- monoclinic NiPt2Si3Ti3 (space group Cm): r2SCAN energy relative to the Imm2 order 1.998 meV/atom